Simulation summary

wurtzite GaN (No. 186), B_{Ga}–N_{i} center, charge 0, Cs symmetry, local vibrational mode: the 7th highest of 10, in a phonon gap by r2SCAN meta-GGA → inclination to the c axis of the motion of the nitrogen atom in the defect 43 deg